Calculated properties

compound	symmetry	theory	result
IrAgCu2	P4/mmm	DFT-PBE	DOS near EF (about ±0.2 eV) 0.580 states/eV per atom; avg. Fermi velocity vF 5.108 10⁵ m/s
B4 magnesium sulfide	-	r2SCAN0	computed E_gap 5.6 eV